MgAg2Cu (I4/mmm, tetragonal), -1.2% biaxial strain in the (110) plane by vdW-DF3-opt1 -> volume 15.5 Å³/atom
Y4Zr2C5N (Cm, monoclinic) by PET-OMat-S (machine-learned potential) -> formation energy -0.57 eV/atom
In2SSe2 (C2/m) by PBEsol -> hole mass (harmonic mean over directions) 0.612 m_e, shear modulus (Hill average) 24.50 GPa, Young's modulus (Hill average) 60.72 GPa, Poisson's ratio (Hill average) 0.239, longitudinal speed of sound in a polycrystal 3.582 km/s
MoCoPt2 (Cmcm, orthorhombic) by HISS -> density of states within about 0.4 eV of the Fermi level 0.321 states/eV per atom, spin polarisation near the Fermi level 41.92 %, largest spin moment on one atom 2.493 μB